orthorhombic Sn$_{3}$Cu$_{2}$AuNi$_{6}$ (Immm, orthorhombic) by DFT (PBEsol) -> distance from Cu to its farthest first-shell neighbor 2.859 Å
orthorhombic Sn$_{2}$NiCoCu$_{4}$ (Amm2, orthorhombic) by DFT (PBE) -> distance from Cu to its farthest first-shell neighbor 2.875 Å
monoclinic CuBaB$_{2}$O$_{5}$ (C2, monoclinic), +3% biaxial strain in the (001) plane by DFT (PBE) -> distance from Cu to its farthest first-shell neighbor 1.978 Å, strain along the (001) plane normal -3.711 %
monoclinic ZrCu (Cm, monoclinic), -1.5% biaxial strain in the (010) plane by DFT (PBE) -> distance from Cu to its farthest first-shell neighbor 3.221 Å, strain along the (010) plane normal 1.513 %
NiCu3 (Pmmm), -3.6% biaxial strain in the (001) plane by DFT (PBE) -> distance from Cu to its farthest first-shell neighbor 2.709 Å, strain along the (001) plane normal 4.008 %
CuAgAs2S2 (Pmn21), biaxially strained by -1% in the (010) plane by DFT (PBE) -> distance from Cu to its farthest first-shell neighbor 2.442 Å, strain along the (010) plane normal 0.834 %
CuInAsCl (I212121), +1% biaxial strain in the (100) plane by DFT (PBEsol) -> distance from Cu to its farthest first-shell neighbor 2.426 Å, strain along the (100) plane normal -1.273 %
CoAg2Cu (Ama2) by DFT (PBEsol) -> distance from Cu to its farthest first-shell neighbor 2.998 Å
orthorhombic Al$_{2}$CuRu (Amm2, orthorhombic) by DFT (PBEsol) -> distance from Cu to its farthest first-shell neighbor 3.027 Å
orthorhombic AlCuAgPt (Pmmm, orthorhombic), -0.5% uniaxial strain along [010] by DFT (r2SCAN) -> distance from Cu to its farthest first-shell neighbor 2.838 Å, average strain perpendicular to the loading direction 0.244 %
orthorhombic Sn$_{2}$CuAuNi$_{4}$ (Amm2, orthorhombic), +0.5% uniaxial strain along [100] by DFT (PBEsol) -> distance from Cu to its farthest first-shell neighbor 2.807 Å, average strain perpendicular to the loading direction -0.193 %
orthorhombic CuPd$_{3}$ (Cmmm, orthorhombic), +1.6% biaxial strain in the (001) plane by DFT (PBEsol) -> distance from Cu to its farthest first-shell neighbor 2.727 Å, strain along the (001) plane normal -1.298 %
CuCrTiS4 (Imma) by DFT (r2SCAN) -> distance from Cu to its farthest first-shell neighbor 2.257 Å
CuInF4 (Cmmm) by DFT (PBE) -> distance from Cu to its farthest first-shell neighbor 2.395 Å
monoclinic Cu$_{2}$H$_{2}$OS (Pm, monoclinic), +1.6% biaxial strain in the (001) plane by DFT (PBE) -> distance from Cu to its farthest first-shell neighbor 2.364 Å, strain along the (001) plane normal -2.575 %
orthorhombic Cu$_{8}$SbAs$_{3}$ (Amm2, orthorhombic), -0.5% biaxial strain in the (010) plane by DFT (r2SCAN) -> distance from Cu to its farthest first-shell neighbor 2.771 Å, strain along the (010) plane normal 0.532 %
K2CuAs (Cmcm), -2.25% biaxial strain in the (001) plane by DFT (PBE) -> distance from Cu to its farthest first-shell neighbor 2.350 Å, strain along the (001) plane normal 2.125 %
orthorhombic BiCuH$_{4}$ (Cmmm, orthorhombic) by rev-vdW-DF2 -> distance from Cu to its farthest first-shell neighbor 1.814 Å
Na3CuO2 (Ibam), -2.4% biaxial strain in the (001) plane by DFT (PBEsol) -> distance from Cu to its farthest first-shell neighbor 1.854 Å, strain along the (001) plane normal 1.660 %
Cu2InGaO4 (Pmma), +3% uniaxial strain along [001] by DFT (PBE) -> distance from Cu to its farthest first-shell neighbor 1.864 Å, average strain perpendicular to the loading direction -0.726 %
monoclinic Sn$_{2}$Ni$_{2}$CuAg$_{3}$ (Pm, monoclinic), +1% uniaxial strain along [001] by DFT (r2SCAN) -> distance from Cu to its farthest first-shell neighbor 2.917 Å, average strain perpendicular to the loading direction -0.384 %
monoclinic CuC$_{5}$N$_{3}$H$_{4}$S (P2$_{1}$, monoclinic), -0.5% biaxial strain in the (001) plane by PBE+D3(BJ) -> distance from Cu to its farthest first-shell neighbor 1.984 Å, strain along the (001) plane normal 0.623 %
monoclinic Zr$_{2}$Cu (C2/m, monoclinic), -1.2% biaxial strain in the (010) plane by DFT (PBEsol) -> distance from Cu to its farthest first-shell neighbor 3.251 Å, strain along the (010) plane normal 1.424 %
monoclinic Sn$_{2}$AuCu$_{3}$Ag$_{2}$ (Pm, monoclinic), +1% biaxial strain in the (001) plane by DFT-LDA -> distance from Cu to its farthest first-shell neighbor 2.997 Å, strain along the (001) plane normal -1.206 %
orthorhombic Ga$_{4}$CuRu (Pmmm, orthorhombic), -0.75% biaxial strain in the (001) plane by DFT-LDA -> distance from Cu to its farthest first-shell neighbor 2.526 Å, strain along the (001) plane normal 0.580 %
orthorhombic Cu$_{2}$Mn$_{2}$GeSb (Pmm2, orthorhombic), -1% biaxial strain in the (100) plane by DFT (PBEsol) -> distance from Cu to its farthest first-shell neighbor 2.720 Å, strain along the (100) plane normal 0.969 %
monoclinic CuSbBr$_{4}$ (P2/m, monoclinic), at 2 GPa by DFT-LDA -> distance from Cu to its farthest first-shell neighbor 2.567 Å, ΔV/V$_{0}$ -4.766 %
orthorhombic SnCu$_{6}$Sb (Pmm2, orthorhombic), +1.5% uniaxial strain along [001] by DFT (PBE) -> distance from Cu to its farthest first-shell neighbor 3.147 Å, average strain perpendicular to the loading direction -0.461 %
monoclinic Sn$_{8}$Cu$_{3}$Au$_{5}$ (C2/m, monoclinic), -1.5% biaxial strain in the (001) plane by DFT (r2SCAN) -> distance from Cu to its farthest first-shell neighbor 2.843 Å, strain along the (001) plane normal 1.791 %
orthorhombic CuPt$_{3}$ (Pmmm, orthorhombic), at 5 GPa by DFT (PBE) -> distance from Cu to its farthest first-shell neighbor 2.748 Å, ΔV/V$_{0}$ -2.141 %
monoclinic Cu$_{3}$AgNi$_{2}$ (Pm, monoclinic), +1.2% biaxial strain in the (001) plane by DFT (PBEsol) -> distance from Cu to its farthest first-shell neighbor 2.678 Å, strain along the (001) plane normal -0.916 %
orthorhombic Sn$_{2}$Cu$_{2}$AuAg$_{3}$ (Amm2, orthorhombic) by DFT (PBEsol) -> distance from Cu to its farthest first-shell neighbor 3.281 Å